Task: estimate the LAK on r²SCAN geometries result for an O atom (bonded to 3 In and 1 Zn; 3.91 Å from the defect) at interstitial H (charge +1; as a hydroxyl; nearest metals Ga at 2.5 Å, Ga at 2.5 Å, In at 2.6 Å, Ga at 2.7 Å and In at 3.1 Å) in amorphous mixed oxide of indium, gallium and zinc in the atomic proportions 2:2:1 (remark: such values missed their lab check; a learned potential made the glass).
Answer: ¹⁷O quadrupole coupling constant (C_Q) -2.60 MHz

Task: estimate the r²SCAN with semicore states result for an O atom (bonded to 1 Ga and 2 Zn at 1.82 to 1.98 Å) in amorphous Ga-Zn oxide (Ga:Zn = 1:2) (defect-free, quenched sample 2) (remark: such values missed their lab check; a learned potential made the glass).
Answer: ¹⁷O quadrupole coupling constant (C_Q) 4.61 MHz

Q: What does HSE06 on r²SCAN geometries give for an O atom (bonded to 2 In, 1 Ga and 1 Zn; 3.38 Å from the defect) at an O vacancy (charge +2; the missing O was bonded to 1 In, 1 Ga and 1 Zn; nearest metals Zn at 2.1 Å, In at 2.5 Å, Ga at 3.0 Å, Ga at 3.1 Å and Ga at 3.5 Å) in amorphous phase of InGaZnO₄ (270 K/ps quench) (remark: such values missed their lab check; a learned potential made the glass)?
A: The ¹⁷O quadrupole coupling constant (C_Q) is -3.58 MHz.

Task: estimate the LAK on r²SCAN geometries result for an O atom (bonded to 4 In; 3.97 Å from the defect) at interstitial H (charge -1; as a hydroxyl; nearest metals In at 2.7 Å, In at 2.8 Å, In at 2.9 Å, In at 3.0 Å and In at 3.1 Å) in In₂O₃ in the amorphous state (remark: such values missed their lab check; a learned potential made the glass; it may ionize in a larger cell; metals trap two of the electrons, and in HSE06 such forms are almost never as stable as charge +1).
Answer: ¹⁷O quadrupole coupling constant (C_Q) 2.90 MHz

Task: estimate the DFT (r2SCAN) result for an O atom (bonded to 2 Ga and 1 Zn; 2.01 Å from the defect) at an O vacancy (charge +2; the missing O was bonded to 1 Ga and 3 Zn; nearest metals Ga at 2.1 Å, Zn at 2.2 Å, Zn at 2.2 Å, Zn at 2.2 Å and Ga at 3.0 Å) in amorphous gallium zinc oxide with an atomic Ga:Zn ratio of 1:1 (remark: such values missed their lab check; a learned potential made the glass; includes a lasting rearrangement of the glass).
Answer: ¹⁷O quadrupole coupling constant (C_Q) 5.25 MHz and EFG tensor asymmetry 0.66

Q: What does DFT (r2SCAN) give for an O atom (bonded to 3 In and 1 Zn at 2.03 to 2.24 Å) in amorphous In-Ga-Zn oxide (In:Ga:Zn = 5:1:6) (defect-free, quenched sample 3) (remark: such values missed their lab check; a learned potential made the glass)?
A: The ¹⁷O quadrupole coupling constant (C_Q) is 0.66 MHz and the EFG tensor asymmetry is 0.75.

Q: What does LAK on r²SCAN geometries give for an O atom (bonded to 3 In and 1 Ga; 3.33 Å from the defect) at interstitial H (charge -1; as a hydroxyl; nearest metals In at 2.6 Å, Ga at 2.6 Å, In at 2.6 Å, Ga at 2.9 Å and Ga at 3.3 Å) in amorphous mixed oxide of indium, gallium and zinc in the atomic proportions 1:2:1 (remark: such values missed their lab check; a learned potential made the glass; metals trap two of the electrons, and in HSE06 such forms are almost never as stable as charge +1; includes a lasting rearrangement of the glass)?
A: The ¹⁷O quadrupole coupling constant (C_Q) is 3.67 MHz.

Task: estimate the HSE06 on r²SCAN geometries result for an O atom (bonded to 3 Ga; 2.78 Å from the defect) at interstitial H (charge -1; as a hydroxyl; nearest metals Ga at 2.5 Å, Ga at 2.5 Å, Ga at 2.8 Å, Ga at 3.0 Å and Ga at 3.0 Å) in Ga₂O₃ in the amorphous state (remark: such values missed their lab check; a learned potential made the glass; metals trap two of the electrons, and in HSE06 such forms are almost never as stable as charge +1; includes a lasting rearrangement of the glass).
Answer: ¹⁷O quadrupole coupling constant (C_Q) 5.63 MHz